DFT results

- adsorbate-free W (110) facet, surface W atom (bonded to 10 W, and to O of the adsorbate; level with the adsorbate-free surface's top heavy atom; one of 2 alike) beside intact adsorbed acetone, at a coverage of 0.88/nm²: r2SCAN+rVV10 minimum bond distance r_min(W–W) 2.67 angstrom, length of the longest tungsten–tungsten bond 3.18 angstrom, W–O bond length to the adsorbate 2.12 angstrom